| Compound | Symmetry | Case | Functional | Remark | E_form [eV] |
|---|---|---|---|---|---|
| TaNbW2S8 | P3m1 | neutral Li interstitial, 36-atom cell, from the pure elements | HSE06 | doubtful: it includes the strain energy of another functional's geometry | -1.1 |
| Hf2TiS6 | - | neutral Ti vacancy in a sheet, 36-atom cell, from the pure elements | r²SCAN | - | 9.0 |
| NiNbTa | Fmmm | V_Ni^{0}, supercell size: 36 atoms, reference: pure elements | r²SCAN | - | 2.6 |
| SnGe9Si2 | Cm | Si_Ge^{0} (site 8 of 9), supercell size: 36 atoms, reference: pure elements | PBEsol | - | 0.1 |
| Zn2SeTe | R3m | neutral Te-on-Zn antisite (next to 3 Se and 1 Te), 28-atom cell, from the pure elements | r²SCAN+SOC | doubtful: it includes the strain energy of another functional's geometry | 3.1 |
| TaSnTiS6 | Cm | S_i^{0}, supercell size: 27 atoms, reference: pure elements | vdW-DF-cx | doubtful: it includes the strain energy of another functional's geometry | 1.4 |
| Ta2Mn3Ge | R-3m | neutral Ge vacancy, 24-atom cell, from the pure elements | r²SCAN+rVV10 | - | 3.9 |
| NiHf6Te2 | P31m | Ni_Hf^{0} (14-fold site), supercell size: 27 atoms, reference: pure elements | r²SCAN | - | 1.1 |
| ordered In0.2Al0.8As0.4Sb0.6 | Cm | Sb_As^{0} (site 2 of 2), supercell size: 30 atoms, reference: pure elements | PET-OMAD-S (machine-learned potential) | - | 0.5 |
| Mg5LaAg4 | P4/mmm | neutral Ag interstitial, 40-atom cell, from the pure elements | r²SCAN+D3(BJ)-ATM | - | 0.8 |
| Hf3PtAl3Ge2 | P31m | neutral Ge-on-Al antisite, 27-atom cell, from the pure elements | PBEsol | - | 0.9 |
| VKS2O8 | C2/m | Cu_i^{0}, supercell size: 36 atoms, reference: pure elements | PBEsol | - | 2.3 |
| SnZnNb14 | P4/mmm | V_Nb^{0} (site 5 of 5), supercell size: 32 atoms, reference: pure elements | r²SCAN+D3(BJ)-ATM | - | 2.6 |
| La5AgTe8 | I-4 | neutral Te vacancy (site 1 of 2), 28-atom cell, from the pure elements | HSE06 | doubtful: it includes the strain energy of another functional's geometry | 2.8 |
| RhAgTe4 | P2/m | neutral Te vacancy (4-fold site), 24-atom cell, from the pure elements | r²SCAN | - | 1.7 |
| ordered Hf0.5Zr0.5Sb0.5As0.5 | P-3m1 | V_As^{0} (next to 6 Hf), supercell size: 32 atoms, reference: pure elements | SOGGA11 | doubtful: it includes the strain energy of another functional's geometry | 4.5 |